DFT results

A nanosheet of WMoS4 was studied in HSEsol, where its ionisation energy equals 6.3 eV. Within DFT-PBEsol, a nanosheet of Sn2Ge2Se5S3 (remark: doubtful) is found to have an ionisation energy of 6.0 eV. Within DFT-PBE, a nanosheet of In3GaS4 (using the In3GaSe4 cell parameters) is found to have an ionisation energy of 6.1 eV. A nanosheet of ZnGeI4 was studied in DFT-HSE06, where its ionisation energy equals 6.0 eV. Within DFT-PBE, a nanosheet of BaGeO2 (using the PbGeO2 cell parameters) is found to have an ionisation energy of 3.1 eV. A nanosheet of zirconium nitride bromide (under an in-plane biaxial strain of -1%) was studied in HSE06@PBE, where its ionisation energy equals 6.9 eV. Within HSEsol, a nanosheet of Ge2S3Se (using the Sn2S3Se cell parameters) (remark: doubtful) is found to have an ionisation energy of 7.0 eV. A sheet of W3MoS8 was studied in PW91, where its ionisation energy equals 5.8 eV. Within DFT-PBE, a sheet of HfZrSeS3O2 (+1% biaxial strain in its plane) (remark: doubtful) is found to have an ionisation energy of 5.4 eV. A nanosheet of GdYBr6 was studied in DFT-PBE, where its ionisation energy equals 7.5 eV. Within DFT-r2SCAN, a nanosheet of SnPtS2Se2 is found to have an ionisation energy of 5.8 eV. Within DFT-PBE, a nanosheet of WSeTe (under an in-plane biaxial strain of +1%) (remark: doubtful) is found to have an ionisation energy of 5.3 eV. Within PW91, a nanosheet of BiSbSeTe2 is found to have an ionisation energy of 5.1 eV. Within DFT-PBEsol, a nanosheet of MgZnBr4 (using the MgCdBr4 cell parameters) is found to have an ionisation energy of 7.3 eV. A nanosheet of BiSbSe3 (under an in-plane biaxial strain of +4.8%) was studied in WC, where its ionisation energy equals 5.7 eV. Within DFT-PBE, a nanosheet of SnBiSbTe4 (+1% in-plane uniaxial strain perpendicular to the shortest lattice vector) is found to have an ionisation energy of 5.1 eV. A sheet of GaTe (+2% uniaxial strain in its plane, at right angles to a shortest lattice vector) was studied in DFT-HSE06, where its ionisation energy equals 5.7 eV. A nanosheet of PbSnS2 (under an in-plane biaxial strain of +1.5%) was studied in DFT-PBE (remark: doubtful), where its ionisation energy equals 4.9 eV. A nanosheet of indium(III) chloride was studied in PW91, where its ionisation energy equals 8.3 eV. A nanosheet of tin monoxide (under an in-plane biaxial strain of +1.6%) was studied in DFT-PBEsol, where its ionisation energy equals 5.5 eV. A sheet of W2Te3S (+1.5% biaxial strain in its plane) was studied in DFT-PBEsol (remark: doubtful), where its ionisation energy equals 5.2 eV. Within RPBE, a nanosheet of Mo2SSe3 (+1% uniaxial strain along the shortest lattice vector) (remark: doubtful) is found to have an ionisation energy of 5.2 eV. A sheet of BiSb3S6 (on the lattice of BiSb3Se6) was studied in DFT (LDA) (remark: doubtful), where its ionisation energy equals 6.2 eV. A nanosheet of Sb4S3SeTe2 (+1.2% in-plane uniaxial strain perpendicular to the shortest lattice vector) was studied in DFT (LDA) (remark: doubtful), where its ionisation energy equals 5.4 eV. A sheet of ZrSnSe4 (+1.2% biaxial strain in its plane) was studied in DFT-r2SCAN, where its ionisation energy equals 6.3 eV. Within vdW-DF2, a nanosheet of cadmium iodide (under an in-plane biaxial strain of +2%) is found to have an ionisation energy of 6.8 eV. Within DFT-r2SCAN, a nanosheet of SnSb2Se2Te2 (+0.8% uniaxial strain along the shortest lattice vector) (remark: doubtful) is found to have an ionisation energy of 4.7 eV. A sheet of HfZrTiS6 was studied in DFT-r2SCAN, where its ionisation energy equals 6.6 eV. Within DFT-PBE, a nanosheet of SnBiSbS4 (remark: doubtful) is found to have an ionisation energy of 5.9 eV. A sheet of SnGeBi4Te8 was studied in DFT-PBE (remark: doubtful), where its ionisation energy equals 5.2 eV. Within AM05, a nanosheet of InGaSeTe (remark: doubtful) is found to have an ionisation energy of 4.9 eV. Within PBE+D3(BJ), a nanosheet of HgSbSeS2 (under an in-plane biaxial strain of +3.2%) is found to have an ionisation energy of 6.0 eV.